DFT results

zinc-blende GeSi, oxygen substitutional on germanium (O$_\text{Ge}$), ordered model, defect charge -1, spin with 1 unpaired electron, O moved off site as if an interstitial adjacent to a vacancy by DFT (PBEsol) (remark: from a small supercell, whose images affect the defect strongly; rough, as an atom is too loosely held to be harmonic; the force constants are rough) => stretching force constant between O and Si (the 2 nearest Si among the neighbors of O and of its starting site) 16.5 eV/Å², stretching force constant between O and Si (the 3rd to 4th nearest Si among the neighbors of O and of its starting site) 0.5 eV/Å²